At the harmonic phonons (r2SCAN+U, with PBE+U's Born charges) level, AlO3U (space group Pm-3m) shows a lowest optical phonon at Γ (negative if imaginary) by r2SCAN+U of 165 cm⁻¹, a highest phonon at Γ without the LO shift by r2SCAN+U of 689 cm⁻¹, a lowest phonon among the waves that double the cell (negative if imaginary) by r2SCAN+U of -92 cm⁻¹, a most imaginary phonon (negative, or 0 if there is none) by r2SCAN+U of -92 cm⁻¹ and a top of the phonon spectrum by r2SCAN+U of 795 cm⁻¹.